Simulation summary

compound  system  theory  result
gas-phase reaction Al(CH3)3 + Si(NH2)4 → Al(NHSi(NH2)3)(CH3)2 + CH4  second reactant: a molecular model of an amino group; surface modeled: silicon nitride  ωB97X-D3(BJ)  length of the reacting Al–C bond in the first reactant 1.96 Å; Mayer bond order in reactant 1 of the Al–C bond involved in the reaction 1.05; Hirshfeld charge of Al in the first reactant 0.59 e; r(H-N) for the reacting bond of reactant 2 1.01 Å; MBO of the reacting H–N bond in reactant 2 0.95
gaseous [Al(vinyl)Cl2]2  -  PBE0-D3(BJ)  central-atom-to-ligand Al-C distance 1.918 Å; closest Al-Cl separation between the central atom and its ligands 2.096 Å; longest Al-Cl bond length, centre to ligand 2.284 Å; IAO net atomic charge on the central aluminum atom 0.96 e; Bader charge of the central Al atom 2.38 e; distance between the two central atoms 3.212 Å
transition state of the gas-phase ligand exchange InCp + Al(CH3)3 → In(CH3) + Al(CH3)2Cp  singlet path  ωB97X-D3(BJ)  d(Al–C) of the forming bond 2.26 Å; Al–C Mayer bond order (forming bond) 1.97
gaseous AlMe(dmae)  name: (2-dimethylaminoethoxo)(methyl)aluminium  ωB97X-D3(BJ)  r(Al-C) (center to ligand) 1.980 Å; R_Al–O 1.764 Å; R_Al–N 2.094 Å; bond angle ∠(C–Al–N) 104 deg; bond angle ∠(C–Al–O) 115 deg; bond angle ∠(N–Al–O) 87 deg
gaseous AlMe2(SiMe3)⁺  doublet, cation of: dimethyl(trimethylsilyl)aluminium  ωB97X-D3(BJ)  r(Al-C) (center to ligand) 1.926 Å; R_Al–Si 2.683 Å; C-Al-C bond angle 144 deg; bond angle ∠(C–Al–Si) 108 deg
reactant complex of the gas-phase ligand exchange Ru(dmpd)2 + AlH3 → RuH(dmpd) + AlH2(dmpd)  singlet; dmpd: 2,4-dimethylpentadienyl  ωB97X-D3(BJ)  r_Al–C (bond formed during the reaction) 2.59 Å; aluminum-carbon bond order from Mayer analysis for the bond that the reaction forms 0.25
reactant complex of the gas-phase ligand exchange AlH(CH3)2 + AlH3 → AlH2(CH3) + AlH2(CH3)  singlet  ωB97X-D3(BJ)  r_Al–C (bond formed during the reaction) 3.85 Å; aluminum-carbon bond order from Mayer analysis for the bond that the reaction forms 0.00
reactant complex (RC) for the ligand-exchange reaction SiCl(CH3)3 + AlH3 → SiHCl(CH3)2 + AlH2(CH3) in the gas phase  singlet  ωB97X-D3(BJ)  r_Al–C (bond formed during the reaction) 3.65 Å; aluminum-carbon bond order from Mayer analysis for the bond that the reaction forms 0.00
transition state of the gas-phase ligand exchange NiCp2 + Al(CH3)3 → Ni(CH3)Cp + Al(CH3)2Cp  triplet path, step 1 of 2  ωB97X-D3(BJ)  r_Al–C (bond formed during the reaction) 2.43 Å; aluminum-carbon bond order from Mayer analysis for the bond that the reaction forms 0.36
gaseous AlMe2I⁻  doublet, anion of: iododimethylaluminium  ωB97X-D3(BJ)  r(Al-C) (center to ligand) 2.002 Å; R_Al–I 2.647 Å; C-Al-C bond angle 112 deg; bond angle ∠(C–Al–I) 105 deg
gaseous AlMe2Cl(OMe2)  -  PBE0-D3(BJ)  central-atom-to-ligand Al-C distance 1.958 Å; central-atom-to-ligand Al-Cl distance 2.166 Å; central-atom-to-ligand Al-O distance 1.978 Å; IAO net atomic charge on the central aluminum atom 1.07 e; Bader charge of the central Al atom 2.38 e
intermediate of the gas-phase ligand exchange Al(CH3)2Cl + AlCl3 → Al(CH3)Cl2 + Al(CH3)Cl2  singlet, with both the old and the new bonds  ωB97X-D3(BJ)  r_Al–C (bond formed during the reaction) 2.06 Å; aluminum-carbon bond order from Mayer analysis for the bond that the reaction forms 0.70
transition state of the gas-phase ligand exchange MoH2Cp2 + AlCl3 → MoH2CpCl + AlCpCl2  singlet path, step 2 of 2  ωB97X-D3(BJ)  r_Al–C (bond formed during the reaction) 1.99 Å; aluminum-carbon bond order from Mayer analysis for the bond that the reaction forms 1.22
gaseous Al(iPr)3⁻  doublet, anion of: triisopropylaluminium  ωB97X-D3(BJ)  r(Al-C) (center to ligand) 2.033 Å; θ_min(C–Al–C) 108 deg; largest angle subtended at Al by two C atoms 114 deg
gaseous Al(CF3)Cl⁺  singlet, rearranged, cation of: chloro(trifluoromethyl)aluminium  ωB97X-D3(BJ)  R_Al–C 2.116 Å; R_Al–Cl 2.014 Å
intermediate of the gas-phase ligand exchange RhCp(CO)2 + Al(CH3)3 → Rh(CH3)(CO)2 + Al(CH3)2Cp  singlet, with both the old and the new bonds, off the path  ωB97X-D3(BJ)  r_Al–C (bond formed during the reaction) 2.14 Å; aluminum-carbon bond order from Mayer analysis for the bond that the reaction forms 0.78